DFT (r2SCAN) run on β-W finished: average linear thermal expansion coefficient at 100 K = 2.9 ppm/°C, average linear thermal expansion coefficient at 200 K = 4.0 ppm/°C, average linear thermal expansion coefficient at 300 K = 4.3 ppm/°C, average linear thermal expansion coefficient at 400 K = 4.4 ppm/°C, average linear thermal expansion coefficient at 500 K = 4.5 ppm/°C, average linear thermal expansion coefficient at 700 K = 4.5 ppm/°C [measured: W (cubic, Im-3m): linear thermal expansion coefficient 4.3 10⁻⁶/K (298 K)]
DFT (r2SCAN) run on tetragonal Ir3Si [I4/mcm, no. 140] finished: average linear thermal expansion coefficient at 1000 K = 8.0 ppm/°C, average linear thermal expansion coefficient at 1300 K = 8.1 ppm/°C
DFT (r2SCAN) run on trigonal BaRu2O6 [P-31m, no. 162] finished: average linear thermal expansion coefficient at 1000 K = 5.6 ppm/°C, average linear thermal expansion coefficient at 1300 K = 5.6 ppm/°C
r2SCAN+U run on melilite-type Sr2MnSi2O7 finished: average linear thermal expansion coefficient at 100 K = 5.9 ppm/°C, average linear thermal expansion coefficient at 200 K = 8.5 ppm/°C, average linear thermal expansion coefficient at 300 K = 9.6 ppm/°C, average linear thermal expansion coefficient at 400 K = 10.3 ppm/°C, average linear thermal expansion coefficient at 500 K = 10.7 ppm/°C, average linear thermal expansion coefficient at 700 K = 11.1 ppm/°C